A free-standing (111) slab, 1.89 nm thick, of Al3Sc (Pm-3m) (slab of 8 atomic layers, ordered F adlayer (3.5 atoms/nm²) on the top surface, 300 K, transport along [10-1], projected onto atomic spheres) was studied in r²SCAN, where its fraction of the ballistic conductance carried by layer 6 from the top (Al/Sc) equals 10.3 %, its fraction of the ballistic conductance carried by layer 7 from the top (Al/Sc) equals 13.7 % and its fraction of the ballistic conductance carried by layer 8 from the top (Al/Sc) equals 15.3 %.

A free-standing (10-10) slab, 1.26 nm thick, of WC (P-6m2) (10 atomic planes, asymmetric terminations, upper face ending in C, 300 K, conduction in the [0001] direction, site-projected within atomic spheres) was studied in r²SCAN (remark: magnetic here, unlike the bulk, perhaps spuriously; functionals differ widely on its moments; another spin state competes), where its proportion of the total ballistic conductance G_bal in atomic plane 1 from the top (a plane of carbon) equals 9.3 %, its proportion of the total ballistic conductance G_bal in atomic plane 2 from the top (a plane of tungsten) equals 11.4 %, its proportion of the total ballistic conductance G_bal in atomic plane 3 from the top (a plane of carbon) equals 2.3 %, its proportion of the total ballistic conductance G_bal in atomic plane 4 from the top (a plane of tungsten) equals 6.7 %, its proportion of the total ballistic conductance G_bal in atomic plane 5 from the top (a plane of carbon) equals 0.9 % and its proportion of the total ballistic conductance G_bal in atomic plane 6 from the top (a plane of tungsten) equals 6.6 %.